Calculated properties

[r2SCAN+rVV10] Hf(OiPr)4 adsorbed on dried amorphous SiO2, with strained, exposed Si and 1.4 free OH per nm², coverage 0.34 per nm², intact (remark: this method missed its lab check; one small patch, and a learned potential made the glass; counts from the monomer, though the vapour can be largely dimers; the surface is metastable, as it has a lower form; at best metastable, as a reacted form is lower in r2SCAN+rVV10): adsorption energy (negative if bound) = -3.53 eV
[ωB97M-V//r2SCAN+rVV10] CCl4 adsorbed on hydroxylated α-Al2O3(0001), with 15.3 bridging OH per nm², coverage 0.73 per nm², intact (remark: not checked against measurements): adsorption energy (negative if bound) = -0.46 eV
[r2SCAN+rVV10//rev-vdW-DF2] N2O adsorbed on Ni(111) (remark: the same calculation in rev-vdW-DF2 missed its lab check): adsorption energy (negative if bound) = -0.96 eV, formation energy (against NH3(g), H2O(g) and H2(g)) = 3.92 eV
[optB88-vdW//rev-vdW-DF2] Si2H6 adsorbed on Ir(111) with an F precoverage of 13.6 nm⁻², 1.03 nm² cell (remark: the same calculation in rev-vdW-DF2 missed its lab check on clean surfaces; an adsorbed state may be short-lived; it may split as it lands): adsorption energy (negative if bound) = -2.70 eV
[r2SCAN+rVV10] PH3 adsorbed on amorphous Si3N4 (NH2: 4.3 nm⁻², NH: 4.3 nm⁻²), coverage 0.86 per nm², intact (remark: not checked against measurements; one small patch, and a learned potential made the glass; the surface is metastable, as it has a lower form): adsorption energy (negative if bound) = -0.34 eV
[RPBE//rev-vdW-DF2] adsorbed CH3CHNCH3 on Cu(111) (remark: the same calculation in rev-vdW-DF2 missed its lab check): adsorption energy (negative if bound) = 0.20 eV, formation energy (against CH4(g), NH3(g) and H2(g)) = 4.01 eV
[optB88-vdW//rev-vdW-DF2] surface-bound SiBr4 on silicon-terminated tetragonal MoSi2(112) (remark: the same calculation in rev-vdW-DF2 missed its lab check): adsorption energy (negative if bound) = -0.65 eV, formation energy (against HBr(g), SiH4(g) and H2(g)) = -3.74 eV
[HSE06-D3//r2SCAN+rVV10] MeOH adsorbed on fluorinated monoclinic HfO2(-111), with 18.3 F per nm², coverage 0.76 per nm², intact (remark: not checked against measurements; the surface is metastable, as it has a lower form; a bond of the surface opens): adsorption energy (negative if bound) = -1.30 eV
[r2SCAN+rVV10] HfCl4 adsorbed on θ-TaN(0001) terminated by a complete layer of NH at the sites of the next N, coverage 1.12 per nm², intact (remark: not checked against measurements; an idealized termination): adsorption energy (negative if bound) = -1.46 eV
[HSE06-D3//r2SCAN+rVV10] Mo(CO)6 adsorbed on Si(111), with one CH3 on each top Si atom, coverage 0.87 per nm², intact (remark: not checked against measurements): adsorption energy (negative if bound) = -0.37 eV
[rev-vdW-DF2] SiMe3(NHSiMe3) adsorbed on bare Ru(0001), coverage 0.99 per nm², intact (remark: the same calculation in r2SCAN+rVV10 missed its lab check; at best metastable, as a reacted form is lower in r2SCAN+rVV10): adsorption energy (negative if bound) = -0.79 eV
[vdW-DF2] AlMe2(OiPr) adsorbed on TiN(111), with a full layer of O in the places of the next N, and H on one O in three, coverage 1.08 per nm², intact (remark: not checked against measurements; an idealized termination; counts from the monomer, though the vapour can be largely dimers; at best metastable, as a reacted form is lower in r2SCAN+rVV10): adsorption energy (negative if bound) = -0.62 eV